Calculated properties

Within HSE06-D3(BJ)//r2SCAN+rVV10, the etch step (*Si)SiF3 + HCl(g) → *SiH + SiClF3(g) (HCl breaking the last Si-Si back bond; once the site has reacted with 2 F2) on Si(111) with a single fluorine atom chemisorbed on each first-layer silicon atom (supercell cross-section 1.15 nm²) (remark: not checked against measurements; an adsorbed atom starts beneath the surface) is found to have an adsorption energy before reaction (negative if bound) of -0.07 eV and a reaction energy (from the separated reactants to the separated products, at the best site found) of -1.35 eV. The reaction O-SiH(NMe2)2* + H → O-SiH(NMe2)(NMeCH2)* + H2 (hydrogen abstraction by a radical; following O-H* + SiH(NMe2)3 → O-SiH(NMe2)2* + HNMe2; the grafted Si is bonded to one O of the surface) on α-cristobalite SiO2(101) with 4.9 single silanols per nm² (1.63 nm² cell) was studied in RPBE//r2SCAN+rVV10 (remark: not checked against measurements), where its adsorption energy before reaction (negative if bound) equals 0.08 eV, its reaction energy (from the separated reactants to the separated products) equals -0.50 eV, its reaction energy (from the separated reactants to the separated products, at the best site found) equals -0.73 eV, its reaction energy (from the separated reactants to the adsorbed products, before desorption) equals -0.48 eV and its desorption energy of the gaseous product equals -0.02 eV.